Computed values

hexagonal Mn5Si3 in P63/mcm (element: N) was studied in the filling of voids (a learned potential's choice of filling), where its nitrogen uptake in atoms per formula unit equals 1.